compound & system & theory & Hirshfeld atomic charge of In [e] & net Hirshfeld spin population at the In site \\
\hline
gaseous In(OH)(Me-amd)2⁻ & doublet, rearranged, anion of: bis(N,N'-dimethylacetamidinato)(hydroxo)indium & ωB97X-D3(BJ) & 0.38 & 0.70 \\